Formula  Symmetry  System  Theory  Result
monoclinic SnHf2S4Se2  Cm, no. 8  -  SevenNet-0+D3(BJ) (machine-learned potential)  formation energy per atom -1.2 eV per atom
NaCaSeCl  R3m  -  WC  electron effective mass 0.33 m0
rhombohedral ZnHg2Cd2S5  R3m, no. 160  +1.5% biaxial strain in the (0001) plane  hybrid DFT (HSE06)  calculated band gap Eg 1.2 eV
LiInRuH6  P312  -  DFT (r2SCAN)  formation energy per atom -0.1 eV per atom